First-principles data

GaN, complex of a calcium atom occupying a gallium lattice site and a phosphorus atom occupying a nitrogen lattice site (CaGa–PN), charge 0, spin 1/2, about C3v symmetry, nucleus: Ga with 4 N at 1.96 to 1.97 Å, 3.06 Å from the atom with the most spin
functional: PBEsol on HSE06 geometries
remark: the isotropic part lacks core polarization
isotropic ⁶⁹Ga hyperfine coupling a: -1.53 MHz
axial ⁶⁹Ga hyperfine coupling b (A∥ = a + 2b): 0.48 MHz